DFT results

Formula; System; Functional; Average Ce–O(hydroxide) bond length [angstrom]; ⟨r(Ce–OH2)⟩ [angstrom]; H-bond count with outer waters (solute as donor); Number of hydrogen bonds accepted from outer-sphere water molecules
aqueous-phase [Ce(OH)3(H2O)3]; octahedral, doublet; B3LYP-D4/C-PCM with 12 explicit outer waters; 2.345; 2.634; 7; 6